Computed values

When InCo₄BaO₇ (space group Cmc2₁, orthorhombic) is calculated with PBE+U, the magnetization M is 0.08 μB per atom.

When Ba2FeTaO6 (space group P4/mmm) (+3% biaxial strain in the (001) plane) is calculated with GGA-PBE (remark: not the ground state), the magnetization M is 0.44 μB per atom.

We ran GGA-PBEsol on AlMnFe₂O₆ (space group P4/mmm, tetragonal) (8 GPa) and found that its magnetization M is 1.14 μB per atom.

We ran LDA on NdSmZn₂ (space group Fm-3m, cubic) and found that its magnetization M is 2.55 μB per atom.